Computed values

HfTaNbC₃ (space group I4mm, No. 107) was studied in GGA-PBEsol, where its elastic modulus C33 equals 678.9 GPa, its elastic modulus C44 equals 185.0 GPa, its intraband plasma frequency ω_p (isotropic average) equals 6.439 eV, its free-carrier plasma energy in the ab plane equals 6.303 eV, its Drude plasma frequency for light polarized along c equals 6.702 eV and its ⟨ρλ⟩ (orientational average) equals 9.239 10⁻¹⁶ Ω m².
K₂Li₂SnTe₄ (space group C222, No. 21) was studied in r²SCAN, where its CBM effective mass equals 0.38 m₀.
ordered AlSb₀.₇₅As₀.₂₅ (space group R-3m, No. 166) (at 4.5 GPa) was studied in HSE06, where its density of states within about 0.2 eV of the Fermi energy equals 0.337 states/eV per atom.
Within PET-OMAD-S (machine-learned potential), PtTe2 (space group Pa-3) is found to have a polycrystalline shear modulus in the Voigt-Reuss-Hill approximation of 17.60 GPa, a Hill Young's modulus E_H of 49.79 GPa, an elastic modulus C11 of 116.5 GPa, an elastic modulus C12 of 87.82 GPa, an elastic modulus C44 of 20.17 GPa and a ν_H of 0.415.
Within PET-OMat-S (machine-learned potential), Sc₂NiZn (space group Fm-3m, No. 225) is found to have a polycrystalline longitudinal sound velocity of 4.962 km s⁻¹, a S-wave velocity of the polycrystalline material of 2.428 km s⁻¹ and a Θ_D (elastic) of 314.3 K.
AuSn2 (space group R-3m) (+1.5% shear strain between [11-20] and [0001]) was studied in optB88-vdW, where its calculated energy band gap equals 0.00 eV. When unstrained AuSn2 (Pbca) is measured, the band gap is 0 eV (a metal, no gap).
Within HSE06, TiTaNbIr (space group F-43m, No. 216) (biaxially strained by -0.5% in the (001) plane) is found to have a calculated energy band gap of 0.00 eV.
ZrS2 (space group I4/m) was studied in r²SCAN, where its density equals 3.160 g cm⁻³, its average nearest-neighbor distance equals 2.539 Å, its a-axis lattice constant equals 13.26 Å, its c equals 3.714 Å and its mean Zr-site bond distance (CN = 6) equals 2.564 Å. Experimentally, ZrS2 (C6 (CdI2 type), P-3m1) has a density of 3.87 g/cm³ (298 K).